Computed values

Calculations on Cu6Se3SCl4 (R3) with r2SCAN yield an electronic density of states near the Fermi level (within about 0.4 eV) of 0.838 states/eV per atom and an excess enthalpy over a mechanical mixture of I213 Cu3Se2Cl2 and I213 Cu3S2Cl2 of -0.443 meV atom⁻¹.

Calculations on delta-Cr with PBEsol yield an electronic density of states near the Fermi level (within about 0.4 eV) of 0.809 states/eV per atom.

With vdW-DF-C09, we obtain for the As(Se) defect (next to 1 Nb and 2 Ti) in a sheet of Nb2TiSe6 (on 1 of 18 sublattice sites) an electronic density of states near the Fermi level (within about 0.4 eV) of 0.494 states/eV per atom.

With rVV10, we obtain for cubic Zr2Ag3PdSn2 (Pn-3m) an electronic density of states near the Fermi level (within about 0.4 eV) of 0.529 states/eV per atom.

Calculations on Pb substituting for Mo in W4Mo (I4/m) (1 in 5) with r²SCAN+rVV10 yield an electronic density of states near the Fermi level (within about 0.4 eV) of 0.438 states/eV per atom.

Calculations on the Bi(Si) defect (next to 4 C) in tetragonal Si2C (I-4m2) (on 1 of 20 sublattice sites) with HSE06 yield an electronic density of states near the Fermi level (within about 0.4 eV) of 0.126 states/eV per atom.

With SG4, we obtain for rhombohedral Zr6AlO (R-3) an electronic density of states near the Fermi level (within about 0.4 eV) of 0.931 states/eV per atom.

Calculations on the Sn(Si) defect (site 5 of 5) in trigonal HfCo2NiSi5 (P3m1) (on 1 of 20 sublattice sites) with r²SCAN+rVV10 yield an electronic density of states near the Fermi level (within about 0.4 eV) of 0.351 states/eV per atom.

Calculations on Ge substituting for Sb in Ba2Au4Ga3Sb (P-4m2) (1 in 4) with PBEsol yield an electronic density of states near the Fermi level (within about 0.4 eV) of 0.494 states/eV per atom.

With BLYP, we obtain for tetragonal PtAl4Si (P4/mmm) an electronic density of states near the Fermi level (within about 0.4 eV) of 0.303 states/eV per atom.

Calculations on Sr substituting for V in VPd3 (Pm-3m) (1 in 8) with PBEsol yield an electronic density of states near the Fermi level (within about 0.4 eV) of 0.906 states/eV per atom, a spin polarisation near the Fermi level of 61.70 %, a total spin moment per cell of 6.756 Bohr magnetons and a max. atomic spin moment m_s of 1.388 Bohr magnetons.

Calculations on the neutral v(Ge) defect in tetragonal Zr3Ge2 (P4/mbm) (calculated in a cell of 30 atoms) with LDA yield an electronic density of states near the Fermi level (within about 0.4 eV) of 0.825 states/eV per atom.

Calculations on tetragonal Ir2CoPt (P4mm) with AM05 yield an electronic density of states near the Fermi level (within about 0.4 eV) of 1.196 states/eV per atom, a spin polarisation near the Fermi level of -14.28 % and a max. atomic spin moment m_s of 1.429 Bohr magnetons.

With r2SCAN, we obtain for the neutral v(Mo) defect in a sheet of NbMoSe4 (calculated in a cell of 36 atoms) an electronic density of states near the Fermi level (within about 0.4 eV) of 0.500 states/eV per atom.

Calculations on the Ti(V) defect (site 1 of 2) in rhombohedral V4Mo3 (R-3m) (on 1 of 16 sublattice sites) with r2SCAN yield an electronic density of states near the Fermi level (within about 0.4 eV) of 0.992 states/eV per atom.

With HSE06, we obtain for La3S4 (I-43d) (remark: doubtful: the average over energy may be far from the value at the Fermi level itself, and can even change the other way) an electronic density of states near the Fermi level (within about 0.4 eV) of 0.573 states/eV per atom.

Calculations on the neutral v(La) defect in rhombohedral MgLaPd2 (R-3m) (calculated in a cell of 64 atoms) with r²SCAN+SOC yield an electronic density of states near the Fermi level (within about 0.4 eV) of 0.431 states/eV per atom.

With BEEF-vdW, we obtain for Sc substituting for Hf in CaHf2Ir2 (I4/mmm) (1 in 10) an electronic density of states near the Fermi level (within about 0.4 eV) of 0.595 states/eV per atom.

With r²SCAN+rVV10, we obtain for the neutral Cu(i) defect in monoclinic Ba2SrReO6 (C2/m) (calculated in a cell of 30 atoms) an electronic density of states near the Fermi level (within about 0.4 eV) of 0.253 states/eV per atom.

With vdW-DF3-opt1, we obtain for the neutral v(Ir) defect in tetragonal Ru2IrCuAl4 (P4/mmm) (calculated in a cell of 32 atoms) an electronic density of states near the Fermi level (within about 0.4 eV) of 0.309 states/eV per atom.

Calculations on tetragonal TiNbRh6In4 (I4/mmm) with optB88-vdW yield an electronic density of states near the Fermi level (within about 0.4 eV) of 0.742 states/eV per atom.

With HSE06+D3(BJ), we obtain for a neutral S vacancy (site 4 of 4) in TaNb2MoS8 (P-6m2) (48-atom cell) an electronic density of states near the Fermi level (within about 0.4 eV) of 0.217 states/eV per atom, a spin polarisation near the Fermi level of -50.17 %, a total spin moment per cell of 7.405 Bohr magnetons and a max. atomic spin moment m_s of 0.575 Bohr magnetons.

With r²SCAN+SOC, we obtain for triclinic Ba8Sr2Ca (P-1) an electronic density of states near the Fermi level (within about 0.4 eV) of 1.452 states/eV per atom.

Calculations on trigonal PbSi5Ge6 (P3m1) with HSE06 yield an electronic density of states near the Fermi level (within about 0.4 eV) of 0.126 states/eV per atom.

Calculations on the Ti(V) defect (site 2 of 3) in trigonal Ba5V5O14 (P-3m1) (on 1 of 5 sublattice sites) with MGGAC yield an electronic density of states near the Fermi level (within about 0.4 eV) of 0.263 states/eV per atom, a spin polarisation near the Fermi level of 97.70 %, a total spin moment per cell of 6.013 Bohr magnetons and a max. atomic spin moment m_s of 2.029 Bohr magnetons.

Calculations on monoclinic BaPt3 (C2/m) with BEEF-vdW yield an electronic density of states near the Fermi level (within about 0.4 eV) of 0.576 states/eV per atom.

Calculations on Hf2NbAl (P4/mmm) with r2SCAN yield an electronic density of states near the Fermi level (within about 0.4 eV) of 0.974 states/eV per atom.

With r²SCAN+SOC, we obtain for the neutral v(C) defect (site 2 of 6) in trigonal TiMoSiC3 (P3m1) (calculated in a cell of 48 atoms) an electronic density of states near the Fermi level (within about 0.4 eV) of 0.201 states/eV per atom.

Calculations on Y2ScZr3N6 (C2/m) with PBEsol yield an electronic density of states near the Fermi level (within about 0.4 eV) of 0.248 states/eV per atom, a G_H of 159.9 GPa, an E_VRH of 387.7 GPa, a Poisson's ratio (Voigt–Reuss–Hill average) of 0.212, a longitudinal sound speed in the polycrystalline material of 8.225 km s⁻¹ and an aggregate shear-wave velocity V_S of 4.972 km s⁻¹.

With PBEsol, we obtain for Sn substituting for In in Ag2InSe2S (Cc) (1 in 6) an electronic density of states near the Fermi level (within about 0.4 eV) of 0.448 states/eV per atom.

With r²SCAN+SOC, we obtain for the neutral v(C) defect (site 2 of 4) in triclinic Zr3Ta4C7 (P-1) (calculated in a cell of 42 atoms) an electronic density of states near the Fermi level (within about 0.4 eV) of 0.238 states/eV per atom.

With PBEsol, we obtain for a neutral Hf vacancy in Hf3Ta2Ga3 (P-31m) (48-atom cell) an electronic density of states near the Fermi level (within about 0.4 eV) of 0.650 states/eV per atom.